Computed values

compound	system	functional	remark	result
amorphous SiO2 with a surface OH density of 4.1 nm⁻²	band of the antisymmetric C-H stretch of CH3 bonded to N (the higher in wavenumber of 2 such; 2 modes per cell) at the reacting site before the step O-H* + (O)2Hf(C5H5)(NMe2)* → (O)3Hf(C5H5)* + HNMe2 (earlier: HfCp(NMe2)3 binds at O-H and loses NMe2 as HNMe2, then the grafted group loses NMe2 as HNMe2 to another O-H), computational cell 1.5 nm² in area	rev-vdW-DF2	such values missed their lab check in r2SCAN+rVV10; one small patch, and a learned potential made the glass	harmonic band position averaged over modes with intensities as weights 2987 1/cm
bare Ru(0001)	band of the C-H stretch of CH bonded to two C and Ru (4 modes per cell) at the reacting site before the step C5H5* → C5H4* + H* (earlier: Cp is adsorbed alone), 1.0 nm² cell	PBEsol	such values missed their lab check in r2SCAN+rVV10	harmonic band position averaged over modes with intensities as weights 3087 1/cm
(0001)-oriented β-Si3N4 with 6.0 OH and 6.0 NH surface species per nm²	band of the antisymmetric Si-N stretch of NH bonded to two Si (mixed with the Si-O stretch of OH bonded to Si; bend of OH bonded to Si; 11 modes per cell), computational cell 1.5 nm² in area	PBEsol	such values missed their lab check in r2SCAN+rVV10	harmonic band position averaged over modes with intensities as weights 942 1/cm
otherwise hydrogen-terminated Si(110) surface	band of the Si-Si stretch of SiH3 bonded to Si (mixed with the Ge-Si stretch of SiH2 bonded to Ge and Si; one mode per cell) at the reacting site after the step Si2H6(g) → Si2H5* + H* (at two bonded surface atoms (bare Si and bare Ge)), computational cell 1.3 nm² in area	r2SCAN+rVV10	the product may have lower forms	harmonic frequency 451 1/cm
amorphous InGaZnO4 with 6.9 OH per nm²	band of the O-H stretch of weakly hydrogen-bonded OH bonded to two Zn (one mode per cell) at the reacting site before the step O-HfCl3* + H2O → O-HfCl2(OH)* + HCl (earlier: HfCl4 binds at O-H and loses Cl as HCl), 1.2 nm² cell	PBEsol	such values missed their lab check in r2SCAN+rVV10; one small patch, and a learned potential made the glass; other bonds also changed, which the equation doesn't show	harmonic frequency 3591 1/cm